crystal  space group  method  formation energy [eV/atom]  experimental value
CeTiGe  I4/mmm  r2SCAN  -0.72  -
zircon-type ScAsO$_4$  -  r²SCAN0  -2.54  -
Th6Mn23-type Lu$_6$Fe$_{23}$  -  r2SCAN  -0.07  -
ScTe5  Cmcm  vdW-DF-cx  -0.47  -
MgGa2SnN4  I-42m  HSE06  -0.42  -
Ti$_6$Re$_5$Sn intermetallic  Immm  r2SCAN  -0.44  -
BaYCuTe3  Cmcm  r²SCAN+rVV10  -1.48  -
Cs3SbS3  P213  r²SCAN+rVV10  -1.19  -
beta-InSe  -  r²SCAN+rVV10  -0.65  InSe (rhombohedral, R3m): formation enthalpy -118 kJ/mol, or -0.6115 eV/atom (298 K)
gallium aluminum nitride Ga$_2$AlN$_3$  Imm2  rev-vdW-DF2  -0.89  -
PuIn$_3$ intermetallic  Pm$\bar{3}$m  r2SCAN  -0.43  -
SrRu$_2$ intermetallic  Fd$\bar{3}$m  r2SCAN  0.34  -
InGeTe3  R-3  r²SCAN+rVV10  -0.27  -
Cu$_2$HgSiSe$_3$S  Cm  r²SCAN+rVV10  -0.38  -
Ag$_2$GeTeS$_2$  Imm2  r2SCAN  -0.23  -
CsCrV2O7  P2/c  r²SCAN+U  -2.39  -